DFT results

SCAN gives cubic BAs (space group F-43m, cubic) (+1.5% strain applied along the [111] axis) a hole effective mass (harmonic mean over directions) of 0.230 mₑ, an E_strain of 3.192 meV atom⁻¹ and a uniaxial stress (tension positive) of 5.047 GPa.

r2SCAN gives cubic HgF2 (space group Fm-3m, cubic) a hole effective mass (harmonic mean over directions) of 2.573 mₑ.

AM05 predicts that tetragonal SnZnO2 (space group I-42d, tetragonal) (remark: doubtful: the gap is so narrow that the bands may be inverted) has a hole effective mass (harmonic mean over directions) of 1.590 mₑ.

GLLB-SC gives ScAlN2 (space group P-4m2) (+1.5% biaxial strain in the (100) plane, other dimensions held) a hole effective mass (harmonic mean over directions) of 2.464 mₑ.